Simulation summary

Crystal; Space group; Theory; Result
La₃RhPt; P2₁/m; DFT (r2SCAN); "density of states at the Fermi level with spin-orbit coupling 0.77 per eV per atom; E_coh with spin-orbit coupling 5.22 eV/atom"
Ca3IrAl3Si2; P-62m; DFT (r2SCAN); "density of states at the Fermi level with spin-orbit coupling 0.65 per eV per atom; E_coh with spin-orbit coupling 4.25 eV/atom"
YAu3Ga3; P21/m; DFT (r2SCAN); density of states at the Fermi level with spin-orbit coupling 0.37 per eV per atom
Ca₂Pt₄AgSi₃; P4̄m2; DFT (r2SCAN); density of states at the Fermi level with spin-orbit coupling 0.50 per eV per atom
Ca₂Pd₃Sb; R3̄m; DFT (r2SCAN); density of states at the Fermi level with spin-orbit coupling 0.41 per eV per atom
Sr₆Sn₂Si; P6̄2m; DFT (r2SCAN); density of states at the Fermi level with spin-orbit coupling 0.016 per eV per atom
TaRuRhIr; Pmmm; DFT (r2SCAN); "density of states at the Fermi level with spin-orbit coupling 0.70 per eV per atom; E_coh with spin-orbit coupling 6.88 eV/atom"
Sb₃As; Pmm2; r2SCAN+rVV10; density of states at the Fermi level with spin-orbit coupling 0.09 per eV per atom
EuHg₅; Cmmm; DFT (r2SCAN); density of states at the Fermi level with spin-orbit coupling 0.55 per eV per atom
Pu₂MnH₆; Fm3̄m; DFT (r2SCAN); density of states at the Fermi level with spin-orbit coupling 0.53 per eV per atom
Pd₃AuZn₄; P4/mmm; DFT (r2SCAN); density of states at the Fermi level with spin-orbit coupling 0.27 per eV per atom
HoIrSn; P6̄2m; DFT (r2SCAN); density of states at the Fermi level with spin-orbit coupling 0.61 per eV per atom